{"compound": "α-Pt12Si5", "method": "r2SCAN", "shear modulus [GPa]": 45.8, "Young's modulus [GPa]": 128}